Crystal, Symmetry, Functional, Result
AgIn5S8, C2, r2SCAN+rVV10, "electrons per atom (filled shells, Ag 4d) 9.8; band centre from the valence band top (filled shells, Ag 4d) -2.66 eV; electrons per atom (filled shells, In 5s) 0.9; band centre from the valence band top (filled shells, In 5s) -6.66 eV; electrons per atom (filled shells, In 5p) 1.5; electrons per atom (filled shells, S 3p) 4.6"
C12H9GdN2O8, Cc, r2SCAN+rVV10, magnetic moment 0.2 μB per atom
CrGdNO, Pca21, HSE, calculated band gap 1.6 eV
Ba2BrSn, C2/m, r2SCAN+rVV10, reflectance (450 nm) 35 %; reflectance (550 nm) 33 %; reflectance (633 nm) 33 %; reflectance (650 nm) 33 %